Simulation summary

formula & symmetry & case & functional & result \\
\hline
GeSi$_7$ & #8 & (010) biaxial strain, ε$_∥$ = +1.6%, ε$_⊥$ = 0 & HSE06@PBE & calculated E$_g$ (direct) 1.452 eV \\
Ti$_4$CoCu$_8$Al$_3$ & #123 & 16 GPa & PBEsol+SOC & net magnetization 0.18 Bohr magnetons per atom \\